Computed values

Formula, Case, Functional, Remark, one third of the trace of the static dielectric tensor at fixed strain, Smallest principal component of the clamped static dielectric tensor, "Intermediate principal low-frequency dielectric constant at constant strain, ionic plus electronic", Highest principal component of the static clamped-strain permittivity
6.25 cat.% Gd + 3.12 cat.% Si co-doped tetragonal Hf0.5Zr0.5O2 (P42/nmc) with compensating O vacancies on 1.56% of O sites, "σ = 0, single SQS configuration, Zr15Hf14Gd2SiO63", DFT-LDA, the same calculation in r2SCAN+rVV10 missed its lab check, 32.3, 22.3, 37.0, 37.6